an Al vacancy near the interface of SiO<sub>2</sub> on polar Al<sub>0.25</sub>Ga<sub>0.75</sub>N surfaces (5.8 Å into the Al<sub>0.25</sub>Ga<sub>0.75</sub>N from interface 1, the metal face, (0001), of Al<sub>0.25</sub>Ga<sub>0.75</sub>N against SiO<sub>2</sub>, site bonded to 4 N) was studied in HISS (remark: one site in one model; not converged with the cell's size; the same calculation in HSE06 missed its lab check), where its effective U for charge state -1 equals 0.40 eV. An O atom (bonded to 2 In and 2 Zn; 3.26 Å from the defect) at an O vacancy (charge 0; the missing O was bonded to 2 In and 2 Zn; nearest metals In at 1.5 Å, In at 2.0 Å, Zn at 2.5 Å, Zn at 2.9 Å and Zn at 3.0 Å) in amorphous In-Zn oxide (In:Zn = 1:3) was studied in r2SCAN (remark: such values missed their lab check; a learned potential made the glass; includes a lasting rearrangement of the glass), where its ¹⁷O quadrupole coupling C_Q (eQV_zz/h) equals 2.13 MHz and its electric field gradient asymmetry parameter equals 0.39. one adsorbed lead atom on a dimerized Si(100)-(2×1) surface whose dimer atoms each carry a single hydrogen atom was studied in transition-state theory on PBEsol (remark: the same calculation in r2SCAN+rVV10 missed its lab check on barriers; assumes that the spin changes freely along the path; the prefactor is assumed, and may be tenfold off), where its site-to-site jump frequency per path along the easiest direction at 25 °C equals 9e-11 s⁻¹, its site-to-site jump frequency per path along the easiest direction at 100 °C equals 4.4e-06 s⁻¹, its site-to-site jump frequency per path along the easiest direction at 250 °C equals 1.1 s⁻¹ and its site-to-site jump frequency per path along the easiest direction at 400 °C equals 1100 s⁻¹. Within harmonic transition-state theory on RPBE//rev-vdW-DF2, the reaction CO2* → CO* + O* on Ir(111) precovered with 3.9 CO per nm² (1.03 nm² cell) is found to have a log10 of the reverse rate coefficient in s⁻¹ per surface site at 300 °C, for unit coverages of the reacting species of 1.3 and a log10 of the reactive uptake coefficient at 300 °C, excluding site blocking by the layer of -16.3. the transition-state structure for C diffusing into NiAl(100) (Al termination) (1.5 C atoms per nm², between the lowest-energy surface and subsurface (depth ≤ 2.15 Å) sites) was studied in rev-vdW-DF2 (remark: the saddle leads to a state with a displaced host atom), where its vibrational wavenumber of C in the frozen host (lower of two modes normal to the path) equals 408 1/cm and its C vib. freq. (fixed host, higher of 2 modes ⊥ to path) equals 577 1/cm. an isolated pair of neutral Lu and Pb atoms (lowest electronic state found, classical scattering by the repulsive part of the potential, by centre-of-mass energy) was studied in scalar-relativistic MP2 (remark: not checked against measurements), where its diffusion cross section at 100 eV equals 5.88 Å² and its diffusion cross section at 300 eV equals 3.81 Å². The etch step *NH2 + *NH → *N + NH3(g) (NH3 forming from NH2 and a neighbouring NH; once the site has reacted with 3 HBr) on TiN(100) at zero adsorbate coverage (simulation cell with a 1.16 nm² cross-section parallel to the surface) was studied in r²SCAN+rVV10 (remark: the initial surface may have a lower form; the reference surface relaxed to a lower form; the saddle covers only a later part of the step), where its ΔE<sub>ZPE</sub> for the activation barrier equals -0.11 eV. The band of the umbrella of CH3 bonded to N (mixed with the antisymmetric deformation of CH3 bonded to N; 7 modes per cell) at the reacting site after the step Hf(NMe2)4 → Hf(NMe2)3* + NMe2* on bare GaN(10-10) surface with no adsorbates (cell covering 1.0 square nanometres) was studied in PBEsol (remark: not checked against measurements; the product may have lower forms; rough, from few k-points), where its per-cell infrared absorption intensity summed over x and y in the surface plane equals 75 km/mol. The added Hf atom (originally bonded to 6 F) carrying 4 NMe2 (the surface has 4 F fewer) on HfF4(100) with one added HfF4 unit (1.52 nm² cell) was studied in r²SCAN+rVV10 (remark: a state may be metastable), where its Hf Bader charge equals 2.49 e, its Σq_Bader over the ligands equals -2.17 e, its outward shift of the Hf atom equals 1.38 Å, its shortest surface bond of the Hf atom equals 2.34 Å and its number of bonds anchoring the hafnium atom to the surface that remain equals 2. Be migration by the interstitial mechanism in IrO2 [P42/mnm] was studied in RPBE on r²SCAN geometries (remark: not checked against measurements), where its migration barrier E<sub>m</sub> (∥ [001]) equals 0.91 eV, its migration energy for three-dimensional diffusion equals 2.17 eV and its formation energy of the highest transition state for Be migration, referenced to bulk Be equals -0.73 eV. The recoil ejection of O from the surface of rearranged form of fluorinated β-Ga2O3(010), with terminal F and bridging F (25° off-normal (outward) kick at a random open azimuth on the O atom 1.75 Å under the highest atom, 3-fold O-Ga bonded to the surface, 1.37 nm² surface cell at 0 K) was studied in r²SCAN molecular dynamics (remark: not checked against measurements; from the kinematics of one elastic head-on hit from behind, so not a sputtering threshold), where its He ion energy required to give the threshold recoil in a head-on elastic collision equals 15.3 eV, its Ne ion energy required to give the threshold recoil in a head-on elastic collision equals 9.91 eV, its Ar ion energy required to give the threshold recoil in a head-on elastic collision equals 12.0 eV, its Kr ion energy required to give the threshold recoil in a head-on elastic collision equals 18.2 eV, its Xe ion energy required to give the threshold recoil in a head-on elastic collision equals 25.2 eV and its min. e-beam energy for threshold recoil equals 66.9 keV. Within HSE06-D3(BJ)//r²SCAN+rVV10, the reaction OH* + AcOH → OAc* + H2O (surface group's replacement) on hydroxylated bixbyite In<sub>2</sub>O<sub>3</sub>(111) with 3.4×10¹⁴ cm⁻² bridging OH groups (cell cross-section 1.78 nm² parallel to the surface) (remark: not checked against measurements; the product isn't quite the equation's) is found to have an overall reaction energy, from separated reactants to separated products of -0.91 eV, an energy of reaction from isolated reactants to adsorbed products, before any product desorbs of -1.60 eV and a ΔE<sub>des</sub> of the gaseous product of 0.69 eV. wurtzite-type GaN with zinc substituted on 37.5% and molybdenum on 12.5% of the cation sites (cell and ions relaxed to zero stress, single Ga<sub>24</sub>Zn<sub>18</sub>Mo<sub>6</sub>N<sub>48</sub> SQS cell) was studied in r2SCAN (remark: the same calculation in HSE06 missed its lab check; only r2SCAN+rVV10 found the lowest electronic state), where its calculated E<sub>gap</sub> (counting any defect levels) equals 0.01 eV. Within RPBE//rev-vdW-DF2, the reaction W((CH3)3CN)2(N(CH3)2)2* → W((CH3)3CN)(N(CH3)2)2* + (CH3)3CN* on W(110) is found to have an E<sub>a</sub> from the adsorbed reactant of 0.28 eV and an apparent activation energy relative to the gas-phase reactant of -0.33 eV. Within r²SCAN+rVV10, a gain peak (mostly the N-H stretch of weakly hydrogen-bonded NH bonded to two Hf and Si) in the infrared difference spectrum (after less before, reacting groups only, field normal to the surface, 20 cm-1 line width) of the step N-H* + SiMe3(NMe2) → N-SiMe3* + HNMe2 on aminated monoclinic HfO2(001), with 3.8 bridging NH2 and 3.8 bridging OH per nm² (1.1 nm² cell) (remark: such values missed their lab check in r2SCAN+rVV10; the product may have lower forms) is found to have a harmonic vibrational frequency of 3393 1/cm. A Zn atom (neighbours O at 1.94, 1.97, 2.05 and 2.49 Å; H at 1.73 Å; nearest metal Ga at 2.87 Å; 1.73 Å from the defect) at an O vacancy holding two H (charge 0; as two H on metals; the missing O was bonded to 2 In and 1 Ga; nearest metals In at 1.8 Å, Ga at 2.0 Å, In at 2.9 Å, Zn at 3.1 Å and In at 3.3 Å) in a-In–Ga–Zn–O with cation ratio In:Ga:Zn = 3:1:1 was studied in r2SCAN (remark: such values missed their lab check; a learned potential made the glass; includes a lasting rearrangement of the glass), where its C_Q(⁶⁷Zn) equals 11.1 MHz and its electric field gradient asymmetry parameter equals 0.40. The etch step (*N)2(*NH)SiF + HF(g) → (*N)(*NH)SiF2 + *NH (HF breaking the Si-N back bond (to *N)) on β-Si<sub>3</sub>N<sub>4</sub>(0001) with surface densities of 6.0 NH<sub>2</sub>/nm² and 6.0 NH/nm² (simulation cell with a 1.50 nm² cross-section parallel to the surface) was studied in transition-state theory on r²SCAN+rVV10 (remark: this method missed its lab check on barriers), where its log10 of the gas-surface reaction rate per open site in s⁻¹ at 1 Torr and 250 °C, gas phase as the initial state equals -3.6, its log10 of the gas-surface reaction rate per open site in s⁻¹ at 1 Torr and 600 °C, gas phase as the initial state equals -1.4, its log10 of the rate constant (s⁻¹) from the adsorbed state at 25 °C equals -11.0, its log10 of the rate constant (s⁻¹) from the adsorbed state at 250 °C equals -1.1 and its log10 of the rate constant (s⁻¹) from the adsorbed state at 600 °C equals 4.2. Within RPBE on r²SCAN geometries, Ni migration by the vacancy mechanism in TaN [P-62m] (on Ta's site, paired with a vacancy of Ta) (remark: not checked against measurements; activation energies built on it missed their lab check) is found to have a migration barrier E<sub>m</sub> (∥ [001]) of 2.99 eV, an upper estimate of the hopping barrier for two-dimensional migration within the (001) plane of 3.55 eV, an upper bound on the migration barrier for three-dimensional diffusion of 3.79 eV and an E<sub>saddle</sub>,max (solute hops) − E<sub>min</sub> (solute–vacancy pair) of 0.96 eV. The band of the O-C stretch of CH3 bonded to O (mixed with the Si-O stretch of O bonded to Hf and Si; the 3rd highest in wavenumber of 3 such; 2 modes per cell) at the reacting site before the step O-H* + O-Hf(OMe)3* → (O)2Hf(OMe)2* + MeOH (earlier: Hf(OMe)4 monomer binds at O-H and loses OMe as MeOH) on amorphous SiO2 with 4.1 OH per nm² (1.5 nm² cell) was studied in rev-vdW-DF2 (remark: such values missed their lab check in r2SCAN+rVV10; one small patch, and a learned potential made the glass), where its intensity-weighted centroid of the harmonic frequencies equals 1007 1/cm. ferroelectric orthorhombic (Pca2_1) Hf<sub>0.5</sub>Zr<sub>0.5</sub>O<sub>2</sub>(111) sandwiched between short-circuited Pt(111) electrodes (6 cation planes thick, ordered alloy, fcc Pt strained to fit the film, abrupt single-domain model, polarization counted from cubic fluorite, with 1/2 O removed for each outermost cation at its top interface, polarized away from the top interface) was studied in r²SCAN+rVV10 (remark: not checked against measurements), where its film-center-to-bulk ratio of out-of-plane polarization equals 104 %. N<sub>2</sub>O* → N<sub>2</sub>* + O* on Rh(111) at an hfac precoverage of 1.3 nm⁻² (1.57 nm² cell, hfac: hexafluoroacetylacetonate) was studied in optB88-vdW//rev-vdW-DF2 (remark: the same calculation in rev-vdW-DF2 missed its lab check on clean surfaces' barriers; the clean surface's cell may differ in width), where its ΔE<sub>TS</sub> relative to the clean surface (gas-phase reference for both) equals -0.03 eV. Within HISS, Mg<sub>Al</sub> in rhombohedral LaAlO<sub>3</sub> [R-3c] (spin-polarized, total moment 3 μB at charge state +2 and 2 μB at charge state +1) (remark: such values missed their lab check) is found to have a ħω_eff, charge state q = +2, along the +2/+1 configuration coordinate of 30 meV, a Franck–Condon shift d<sub>FC</sub> in charge state +1, from the geometry of charge state +2 of 1.59 eV, a Huang–Rhys factor for lattice relaxation after the charge-state change +2 → +1, evaluated in charge state +1 of 40, a ħω_eff, charge state q = +1, along the +2/+1 configuration coordinate of 35 meV and a 0 K emission peak width (FWHM) for capture of a CBM electron by the +2 charge state of 0.66 eV. the gas-phase dissociative electron attachment e⁻ + SeMe(NHtBu) → SeMe + NHtBu⁻ was studied in r²SCAN-D4//ωB97X-D3(BJ) (remark: not checked against measurements), where its thermochemical onset at 0 K equals 1.48 eV. Vanadium replacing Si complexed with the F interstitial in 4H-SiC (4H polytype, charge -2, spin 1, on the hexagonal site of Si, about Cs symmetry, nucleus: Si with 4 C at 1.84 to 1.89 Å, 3.08 Å from the atom with the most spin, mean of 3 alike) was studied in DD-PBE0 on HSE06 geometries, where its site spin magnetisation (Voronoi-cell integration) equals 0.012 electrons. an orthorhombic (Pca2_1) Hf<sub>0.5</sub>Zr<sub>0.5</sub>O<sub>2</sub>(001) ferroelectric capacitor with Mo(110) electrodes at zero bias (8 cation planes thick, ordered alloy, bcc Mo strained to fit the film, abrupt single-domain model, polarization counted from cubic fluorite, polarized from bottom to top, with one added H atom in the top electrode, one per 79 Å², neutral cell, planes counted from the interface that the polarization points away from) was studied in r²SCAN+rVV10 (remark: not checked against measurements), where its average cation Bader charge in cation layer 7 equals 2.66 e and its average cation Bader charge in cation layer 8 equals 2.25 e. Within HSE06, Y<sub>Al</sub>–O<sub>i</sub> in sapphire (Al<sub>2</sub>O<sub>3</sub>) (charge -1, spin 1/2, about C1 symmetry, nucleus: O with 3 Al at 1.79 to 1.90 Å and 1 Y at 2.11 Å, 3.86 Å from the atom with the most spin) (remark: this charge is never the stable one) is found to have a smallest-magnitude principal value of the ¹⁷O hyperfine tensor of -5.70 MHz, an intermediate-magnitude principal value of the ¹⁷O hyperfine tensor of -5.71 MHz, a ¹⁷O principal hyperfine coupling constant (largest in magnitude) of -22.6 MHz and a core-polarisation term of the isotropic ¹⁷O HFCC of 4.20 MHz. Within DLPNO-CCSD(T)/CBS//B3LYP-D4 plus ωB97M-V/SMD solvation, the conversion of NH<sub>2</sub>OH and SiH(OH)<sub>2</sub>(GeH<sub>3</sub>) to SiH(OH)<sub>2</sub>(ONH<sub>2</sub>) and GeH<sub>4</sub> in an aqueous medium (1 M undissociated species in pure water, implicit solvent only) (remark: checked against only a few measurements) is found to have a reaction Gibbs energy Δ<sub>r</sub>G at 25 °C of -97.8 kJ/mol. Within HSE06, Sb<sub>Pb</sub> in tetragonal PbTiO<sub>3</sub> [P4mm] (chemical potentials referenced to the elemental phases) (remark: not checked against measurements) is found to have a defect formation energy E^f for a mid-gap Fermi level of 0.02 eV. near-interface O vacancy in Al<sub>2</sub>O<sub>3</sub>/In<sub>0.5</sub>Ga<sub>0.5</sub>As(110) (0.8 Å into the amorphous Al2O3 from interface 2, the lower (110) face of In0.5Ga0.5As against Al2O3, at a site bonded to 2 Al + 1 Ga) was studied in HSE06 (remark: one site in one model; shallow levels aren't counted; includes a wider rearrangement of the stack), where its stable charge state across the In<sub>0.5</sub>Ga<sub>0.5</sub>As band gap equals 0.00 e. A vacancy of In next to interstitial H in zinc-blende InP [F-43m] (charge -1, spin 1/2, about Cs symmetry, nucleus: In with 4 P at 2.53 to 2.59 Å, 6.41 Å from the atom with the most spin, mean of 2 alike) was studied in PBEsol on HSE06 geometries, where its site spin magnetisation (Voronoi-cell integration) equals 0.009 electrons. A free-standing 1.84 nm thick (10-10) film of Cu2Al3 [P-3m1] (16 atomic layers, both faces Al-terminated) was studied in r2SCAN (remark: this method missed its lab check on elements' work functions), where its work function Φ equals 4.38 eV. the reaction Ti(CH3)2Cp2* → Ti(CH2)(CH3)Cp2* + H* on Si-terminated C54-TiSi2(111) precovered with 3.9 N(CH3)2 per nm² (1.82 nm² cell) was studied in harmonic transition-state theory on r²SCAN+rVV10//rev-vdW-DF2 (remark: the same calculation in rev-vdW-DF2 missed its lab check on clean surfaces' barriers; the barrier may be too high, as the path starts above the reactants' lowest state; the layer rearranges into a higher form than its reference, and a lower one may exist; the search may have missed a lower arrangement of the layer; only an estimate, as no saddle converged; may be too fast, as any rise to the separated fragments isn't counted), where its log10 of the rate constant of the forward reaction in s⁻¹ at 200 °C equals -10.5, its log10 of the rate constant of the forward reaction in s⁻¹ at 300 °C equals -6.8, its log10 of the rate constant of the forward reaction in s⁻¹ at 400 °C equals -4.1 and its log10 of the reactive uptake coefficient at 300 °C, excluding site blocking by the layer equals -19.3.